First-principles data

Compound & Symmetry & System & Theory & Remark & Surface energy [J/m²] \\
\hline
SrRuIrSi$_{2}$ & I$\bar{4}$m2 & (100) slab, 6.2 Å thick film & HSE06 & doubtful: it includes the strain energy of another functional's geometry & 1.92 \\
ZrTiMn$_{4}$ & P$\bar{3}$m1 & (10$\bar{1}$0) slab, 8.3 Å thick film & PBEsol & - & 2.83 \\
Ti$_{4}$MoN$_{4}$ & I4/m & (101) slab, 10.7 Å thick film & HISS & doubtful: it includes the strain energy of another functional's geometry & 2.83 \\
Ti$_{2}$Cr$_{2}$C$_{3}$N & R$\bar{3}$m & (11$\bar{2}$0) slab, 4.4 Å thick film & r2SCAN+rVV10 & - & 3.32 \\
YTaO$_{4}$ & I4$_{1}$md & (110) slab, 9.8 Å thick film & HSE06 & - & 0.85 \\
MgScRhZn & F$\bar{4}$3m & (110) slab, 9.0 Å thick film & BEEF-vdW & doubtful: it includes the strain energy of another functional's geometry & 1.22 \\
LiO & Pnma & (001) surface, 12.3 Å film & HSE12s & doubtful: it includes the strain energy of another functional's geometry & 0.93 \\
Ir$_{8}$Ni$_{3}$ & C2/m & (001) slab, 9.3 Å thick film & optB88-vdW & doubtful: it includes the strain energy of another functional's geometry & 3.65 \\
BaLaTe$_{2}$ & R$\bar{3}$m & (11$\bar{2}$0) slab, 7.0 Å thick film & rMS-RPBEl & doubtful: it includes the strain energy of another functional's geometry & 0.50 \\
Hf$_{3}$Zr$_{6}$N & Cmc2$_{1}$ & (110) slab, 8.3 Å thick film & HSE06 & doubtful: it includes the strain energy of another functional's geometry & 1.92 \\
TiVC$_{2}$ & P6$_{3}$/mmc & (11$\bar{2}$0) slab, 7.4 Å thick film & r2SCAN & doubtful: the cells may be in different spin or electronic states, so their differences needn't come from the stated change & 3.14 \\
HfZrNb$_{2}$N$_{4}$ & P3m1 & (11$\bar{2}$0) slab, 7.6 Å thick film & r2SCAN+D3(BJ)-ATM & - & 2.81 \\
FeIn2S4 & I-42m & (101) surface, 9.9 Å film & HSE06 & doubtful: it includes the strain energy of another functional's geometry & 0.56 \\
Au$_{2}$Ag$_{8}$In & C2/m & (001) slab, 6.2 Å thick film & PET-OMat-S (machine-learned potential) & - & 0.95 \\
NbW$_{3}$Mo$_{2}$ & Imma & (001) slab, 9.0 Å thick film & PET-OMat-S (machine-learned potential) & - & 2.92 \\
Ti2Ni2Ga & P4/mbm & (100) surface, 10.0 Å film & SOGGA & doubtful: it includes the strain energy of another functional's geometry & 2.53 \\
NaZrS2 & R-3m & (11-20) surface, 5.4 Å film & r2SCAN+SOC & - & 0.79 \\
Pd$_{8}$SnAs$_{2}$ & P$\bar{1}$ & (100) slab, 13.4 Å thick film & HSE06 & doubtful: it includes the strain energy of another functional's geometry & 1.15 \\
HfAg$_{4}$Zn$_{5}$ & P4/mmm & (110) slab, 6.5 Å thick film & PET-MAD-S 1.6 (machine-learned potential) & - & 1.19 \\
YPo & Fm$\bar{3}$m & (001) slab, 15.6 Å thick film & TM & doubtful: it includes the strain energy of another functional's geometry & 0.27 \\
InSb-IV & Cmcm & (110) slab, 8.7 Å thick film & LDA & doubtful: it includes the strain energy of another functional's geometry & 0.66 \\
K$_{2}$SnBr$_{4}$ & C2/m & (100) slab, 6.2 Å thick film & optB88-vdW & doubtful: it includes the strain energy of another functional's geometry & 0.26 \\
Mn2YB2 & #139 & (1 0 0) face, 5.1 Å thin film & HSE06 & doubtful: it includes the strain energy of another functional's geometry & 1.99 \\
KLiZnTe2 & I-4m2 & (100) surface, 17.3 Å film & PBEsol & - & 0.40 \\